DFT results

We ran PBE+D3 on an isolated sheet of alpha-AuSe (thickness of 2 layers) and found that its density of electronic states g(E) within roughly 0.2 eV on either side of the Fermi level is 0.173 states/eV per atom. We ran DFT (PBE) on magnesium incorporated on the titanium sublattice (site 2 of 2) in tungsten titanium carbide (WTi3C4) [R-3m, #166] (1/12 substitution) and found that its density of electronic states g(E) within roughly 0.4 eV on either side of the Fermi level is 0.264 states/eV per atom. When zirconium nitride (ZrN) [P63/mmc, #194] is calculated with DFT (PBEsol), the density of electronic states g(E) within roughly 0.2 eV on either side of the Fermi level is 0.370 states/eV per atom and the Fermi velocity averaged over the Fermi surface is 4.650 10⁵ m/s. We ran CHGNet 0.3.0 (machine-learned potential) on the (001) surface plane of B20 NiSi (t_film = 9.0 Å) and found that its surface energy is 0.6 J/m2. When ordered Ge2.5Si0.5N4 [F-43m, #216] is calculated with MACE-MPA-0 (machine-learned potential), the formation enthalpy is -0.1 eV/atom. We ran revPBE+D3(BJ) on the neutral tellurium vacancy in wurtzite CdTe [P63mc, #186] (tellurium-rich, 36 atoms/cell) (remark: doubtful: it includes the strain energy of another functional's geometry) and found that its E_form is 2.4 eV. We ran DFT (PBEsol) on phosphorus incorporated on the carbon sublattice (next to 1 Si and 3 Ti) in TiSiC2 [P3m1, #156] ((0001) biaxial strain ε_∥ = -1.5% (ordered-cell indexing), 1 of 16 sublattice sites) and found that its ΔE_sub is 1.1 eV. We ran DFT (PBEsol) on iron incorporated on the ruthenium sublattice in thorium ruthenium boride (ThRu2B2) [Fddd, #70] (doped with 25% iron) and found that its density of electronic states g(E) within roughly 0.4 eV on either side of the Fermi level is 0.408 states/eV per atom. When WSeTe [P-3m1] is calculated with PBE+D3(BJ), the formation enthalpy is -0.3 eV/atom. When Ti3MoCN [Imm2, #44] is calculated with DFT (PBEsol), the calculated E_g is 0.0 eV. When an isolated sheet of molybdenum rhenium selenide (MoReSe4) is calculated with DFT (PBEsol), the vacuum work function is 4.3 eV. When a neutral H interstitial in W2Se3Te [P3m1] (24-atom cell, from the pure elements) is calculated with SCAN (remark: doubtful: it includes the strain energy of another functional's geometry), the E_form is 1.3 eV.